Computed values

With optB86b-vdW on r2SCAN geometries, we obtain for an Y dopant on an Ir site (Y_{Ir}) in IrAl intermetallic in Pm-3m (remark: not checked against measurements; may not be converged with the cell's size) a solution energy of Y relative to bulk Y and bulk Ir of 3.22 eV.
With r²SCAN, we obtain for Be_i in a-SiN:H ([H] = 20 at.%) (in the 0 charge state, mean over the most stable site of each cell) (remark: not checked against measurements; the glass is a bond-switching model; the glass settled further in some cells; the guest binds to a flaw of the glass in some cells) a solution energy with respect to elemental bulk Be of -1.40 eV and an insertion energy relative to an isolated Be atom of -5.20 eV.
Calculations on Hf on Si's site in TiSi2 in Cmcm (the lowest of the inequivalent sites) with optB86b-vdW on r2SCAN geometries (remark: not checked against measurements) yield a solution energy of Hf relative to bulk Hf and bulk Si of 0.97 eV.
With RPBE on r2SCAN geometries, we obtain for a Ga dopant on an O site (Ga_{O}) in iridium dioxide in P4_2/mnm (rich limits from the elemental reference phases or the onset of spontaneous vacancy formation, neglecting secondary compound phases) (remark: not checked against measurements) a solution energy of Ga under Ir-rich conditions, relative to bulk Ga of 2.85 eV and a solution energy of Ga under O-rich conditions, relative to bulk Ga of 3.77 eV.
Calculations on a La dopant on an Al site (La_{Al}) in vanadium aluminum carbide in P6_3/mmc with RPBE on r2SCAN geometries (remark: not checked against measurements; may not be converged with the cell's size) yield a solution energy of La relative to bulk La and bulk Al of 3.40 eV.
With RPBE on r2SCAN geometries, we obtain for Y on Al's site in NbAl3 in I4/mmm (the lowest of the inequivalent sites, rich limits set by the pure elements or spontaneous vacancies, ignoring other compounds) (remark: not checked against measurements) a solution energy of Y under Nb-rich conditions, relative to bulk Y of 1.17 eV and a solution energy of Y under Al-rich conditions, relative to bulk Y of 1.73 eV.
Calculations on nitrogen trapped by the hafnium vacancy in hafnium diboride in P6/mmm (N coordinated by 2 B, vacancy formation energy included, N from NH3 releasing H2, removed Hf referenced to elemental Hf) with RPBE on rescaled r2SCAN geometries (remark: not checked against measurements) yield an energy of solution ΔE_sol (ZPE not included) of 8.08 eV and a solution energy including r2SCAN zero-point energy of 7.67 eV.
Calculations on a Br interstitial (Br_{i}) in tungsten mononitride in Pm-3m (most stable site, Br takes a site of N and pushes that atom out, Br next to 3 W and 7 N, host N/W displaced off the lattice sites, Br taken from Br2 gas) with r2SCAN+rVV10 on rescaled r2SCAN geometries (remark: not checked against measurements; the lowest interstitial has a host atom off its site, which may take a high barrier to reach; in the undisturbed crystal it would dissolve less, bind to vacancies much more strongly and perhaps move faster; the small cell strains the interstitial, raising its energy) yield an energy of solution ΔE_sol (ZPE not included) of 5.09 eV and a solution energy including r2SCAN zero-point energy of 5.12 eV.
Calculations on a Re dopant on a Si site (Re_{Si}) in iridium monosilicide in Pnma (rich limits from the elemental reference phases or the onset of spontaneous vacancy formation, neglecting secondary compound phases) with PBEsol on r2SCAN geometries (remark: not checked against measurements) yield a solution energy of Re under Ir-rich conditions, relative to bulk Re of 1.99 eV and a solution energy of Re under Si-rich conditions, relative to bulk Re of 3.44 eV.
Calculations on a substitutional K atom (K_{Zr}) in zirconium in P6_3/mmc with PBEsol on r2SCAN geometries (remark: not checked against measurements) yield a K defect formation energy (reference: elemental bulk K) of 3.24 eV.
With PBEsol on r2SCAN geometries, we obtain for a Cd dopant on a Si site (Cd_{Si}) in trimolybdenum silicide in Pm-3n (rich limits from the elemental reference phases or the onset of spontaneous vacancy formation, neglecting secondary compound phases) (remark: not checked against measurements) a solution energy of Cd under Mo-rich conditions, relative to bulk Cd of 1.23 eV and a solution energy of Cd under Si-rich conditions, relative to bulk Cd of 2.71 eV.
Calculations on a B interstitial (B_{i}) in zirconium monocarbide in Fm-3m (most favorable B site, 3 C + 1 Zr coordination, μ_B = μ(α-rhombohedral B)) with r²SCAN (remark: not checked against measurements) yield an energy of solution ΔE_sol (ZPE not included) of 2.55 eV.
Calculations on a Pd dopant on a N site (Pd_{N}) in Nb4N3 (niobium nitride) in I4/mmm (most favorable crystallographically distinct site) with PBEsol on r2SCAN geometries (remark: not checked against measurements) yield a solution energy of Pd relative to bulk Pd and N2 of 6.94 eV.
Calculations on an additional indium atom in the amorphous LaAlO3 matrix (in the 0 charge state, mean over the most stable site of each cell) with r²SCAN (remark: not checked against measurements; a learned potential made the glass; charge or spin leaves the guest in some cells) yield a solution energy with respect to elemental bulk In of 2.48 eV and an insertion energy relative to an isolated In atom of 0.08 eV.
With PBE0-D3(BJ) on r2SCAN+rVV10 geometries, we obtain for one Ne atom in Ta2O5 in non-crystalline form (most stable site in a single supercell, center 2.38 Å from the nearest unperturbed host atom, shortest guest–host distance d(Ne–O) = 2.49 Å) (remark: not checked against measurements; a learned potential made the glass) a solution energy (relative to the free gas, negative if bound) of 0.15 eV.
With rev-vdW-DF2 on r2SCAN+rVV10 geometries, we obtain for one N2 molecule in amorphous SiOₓ with x = 1.75 (modelled as Si40O70) (at one cell's lowest site, centred 3.05 Å from the nearest atom of the undisturbed glass, closest contact N to O 3.08 Å) (remark: not checked against measurements; the glass is a bond-switching model) a solution energy (relative to the free gas, negative if bound) of -0.22 eV.
Calculations on one Kr atom in amorphous Zr2Al2O7 (at one cell's lowest site, centred 1.96 Å from the nearest atom of the undisturbed glass, closest contact Kr to O 2.68 Å) with r2SCAN on r2SCAN+rVV10 geometries (remark: not checked against measurements; a learned potential made the glass; bonds of the glass change) yield a solution energy (relative to the free gas, negative if bound) of 2.22 eV.
With RPBE on r2SCAN geometries, we obtain for V on Mo's site in MoC in P-6m2 (rich limits set by the pure elements or spontaneous vacancies, ignoring other compounds) (remark: not checked against measurements) a solution energy of V under Mo-rich conditions, relative to bulk V of 0.07 eV and a solution energy of V under C-rich conditions, relative to bulk V of -0.29 eV.
With RPBE on r2SCAN geometries, we obtain for a Cd dopant on an Al site (Cd_{Al}) in rhodium aluminide in Pm-3m (remark: not checked against measurements) a solution energy of Cd relative to bulk Cd and bulk Al of 2.03 eV.
Calculations on borosilicate glass (4 B : 15 Si) with a single W interstitial (charge q = +3, EF − E_VBM = Eg/2, mean of the per-cell minimum-energy sites) with HSE06 on r2SCAN geometries (remark: not checked against measurements; the glass is a bond-switching model) yield an insertion energy relative to an isolated W atom of 1.71 eV.
Calculations on Ta on Si's site in Pd2Si in P-62m (the lowest of the inequivalent sites, rich limits set by the pure elements or spontaneous vacancies, ignoring other compounds) with r²SCAN (remark: not checked against measurements) yield a solution energy of Ta under Pd-rich conditions, relative to bulk Ta of -0.28 eV and a solution energy of Ta under Si-rich conditions, relative to bulk Ta of 1.80 eV.
Calculations on interstitial P in TiAlN2 in I41/amd (most stable site, P taken from P2 gas) with r2SCAN+rVV10 on rescaled r2SCAN geometries (remark: not checked against measurements; the small cell strains the interstitial, raising its energy) yield an energy of solution ΔE_sol (ZPE not included) of 6.59 eV and a solution energy including r2SCAN zero-point energy of 6.65 eV.
With r²SCAN, we obtain for interstitial V in Nb2N in P-31m (remark: not checked against measurements; it pushes an atom of N off its site) a V defect formation energy (reference: elemental bulk V) of 5.65 eV.
Calculations on a Re dopant on a Ta site (Re_{Ta}) in tantalum hemicarbide in P-3m1 (rich limits from the elemental reference phases or the onset of spontaneous vacancy formation, neglecting secondary compound phases) with r²SCAN (remark: not checked against measurements) yield a solution energy of Re under Ta-rich conditions, relative to bulk Re of 1.40 eV and a solution energy of Re under C-rich conditions, relative to bulk Re of 0.31 eV.
Calculations on one NO molecule in porous OSG (SiCOH) with CH3/Si = 2/3 (Si27C18O45H54 cell) (most stable site in a single supercell, center 2.9 Å from the nearest unperturbed host atom, shortest guest–host distance d(O–H) = 2.90 Å) with r2SCAN+rVV10 (remark: not checked against measurements; the glass is a bond-switching model; the search can miss sites where the gas takes an electron or reacts) yield a solution energy (relative to the free gas, negative if bound) of -0.23 eV and a ZPE correction to the solution energy of 0.02 eV.
With PBEsol on rescaled r2SCAN geometries, we obtain for an I interstitial (I_{i}) in platinum in Fm-3m (lowest-energy site, I referenced to gas-phase I2) (remark: not checked against measurements; run without spin, though r2SCAN would give the crystal moments; the small cell strains the interstitial, raising its energy) an energy of solution ΔE_sol (ZPE not included) of 7.62 eV and a solution energy including r2SCAN zero-point energy of 7.65 eV.
With optB86b-vdW on r2SCAN geometries, we obtain for an In dopant on a Si site (In_{Si}) in zirconium disilicide in Cmcm (most favorable crystallographically distinct site, rich conditions limited only by the pure elements or spontaneous vacancies, no other intermetallics or compounds included) (remark: not checked against measurements) a solution energy of In under Zr-rich conditions, relative to bulk In of -0.27 eV and a solution energy of In under Si-rich conditions, relative to bulk In of 0.74 eV.
Calculations on an Ir dopant on a P site (Ir_{P}) in molybdenum phosphide in P-6m2 (rich limits from the elemental reference phases or the onset of spontaneous vacancy formation, neglecting secondary compound phases) with optB86b-vdW on r2SCAN geometries (remark: not checked against measurements) yield a solution energy of Ir under Mo-rich conditions, relative to bulk Ir of 2.50 eV and a solution energy of Ir under P-rich conditions, relative to bulk Ir of 3.87 eV.
Calculations on an extra Pd atom in amorphous Si3N4 (charge +1, Fermi level at mid-gap, mean over cells' lowest sites) with PBEsol on r2SCAN geometries (remark: not checked against measurements; a learned potential made the glass; the guest binds to a flaw of the glass in some cells) yield a solution energy with respect to elemental bulk Pd of 1.96 eV and an insertion energy relative to an isolated Pd atom of -2.48 eV.
Calculations on interstitial In in Ta4N5 in I4/m with PBEsol on r2SCAN geometries (remark: not checked against measurements; it pushes an atom of Ta off its site) yield an In defect formation energy (reference: elemental bulk In) of 4.73 eV.
Calculations on one Kr atom in La2Si2O7 in non-crystalline form (most stable site in a single supercell, center 1.35 Å from the nearest unperturbed host atom, shortest guest–host distance d(Kr–O) = 3.02 Å) with r2SCAN on r2SCAN+rVV10 geometries (remark: not checked against measurements; a learned potential made the glass; bonds of the glass change; counted from a lower form of the glass) yield a solution energy (relative to the free gas, negative if bound) of 0.72 eV.
With PBEsol on r2SCAN geometries, we obtain for an Ir dopant on a C site (Ir_{C}) in titanium monocarbide in Fm-3m (remark: not checked against measurements) an Ir impurity formation energy, referenced to bulk Ir and diamond of 5.84 eV.